Computed values

GGA-PBE run on orthorhombic LaSrO2I (Cmcm) finished: net magnetization = 0.0 μB/atom
GGA-PBE run on cubic LaGe2 (Fd-3m) finished: net magnetization = 0.0 μB/atom
GGA-PBE run on orthorhombic KSbF6 (Cmcm) finished: net magnetization = 0.0 μB/atom
r²SCAN run on PdHg2Pb2 (P4/mnc) finished: net magnetization = 0.0 μB/atom